Simulation summary

formula  space group  system  theory  result
double perovskite BiLuO$_6$Sr$_2$  -  -  r2SCAN  volume 15 Å³/atom
AlCMo$_2$ MAX phase  -  fluorine interstitial (F$_{\mathrm{i}}$)  r2SCAN  binding energy of one added F atom 1.77 eV; volume that one added F atom takes up 8.3 Å³; change of the cell's net moment with one F atom added 0.00 μB
Ag$_2$BaIn$_2$(101)  Pnma  -  r2SCAN  surface energy 0.7 J/m2
C$_3$Nb$_2$Zr$_2$(001)  C2/m  -  PET-MAD  adsorption energy of whole H2O by a learned potential, which relaxed the structures -1.06 eV
Ag$_2$CdS$_3$SiTe  Cm  -  r²SCAN+rVV10  energy of formation -0.4 eV/atom
Al$_3$CTa$_5$  P6$_3$/mcm  compare: mixture  LDA  volume in LDA 14.89 Å³ per atom; formation energy in LDA -0.363 eV per atom
BaMgO$_7$Si$_2$Sr  P2$_1$  -  r²SCAN+U ΔSCF, scaled to measurement  estimated energy of Ce³⁺'s lowest 4f-5d absorption 3.82 eV
Hf$_4$N$_2$Zn  P6$_3$/mmc  -  r2SCAN  volume 16 Å³/atom
Al$_{15}$Ge$_{16}$O$_{48}$V  P312  -  r2SCAN  energy of formation -2.4 eV/atom
F$_3$Ge  Fm$\bar{3}$m  -  HSE06  calculated band gap 5.2 eV
eta-Co$_3$Mo$_3$N  -  -  HSE06  calculated band gap 0.0 eV
Ga$_2$GeMgN$_4$  I$\bar{4}$2m  -  HSE06  energy of formation -0.6 eV/atom
ordered ZnSe$_{0.2}$S$_{0.8}$  I$\bar{4}$  -  r2SCAN  density 4.40 g/cm³; energy above competing phases 4 meV/atom; cohesive energy 3.12 eV/atom
CHf$_2$N  R$\bar{3}$m  -  r²SCAN+rVV10  bulk modulus 268 GPa
AuCu$_4$Th  F$\bar{4}$3m  -  r2SCAN  volume 16 Å³/atom
CaRu2B2O  I4/mmm  -  r2SCAN  energy of formation -0.9 eV/atom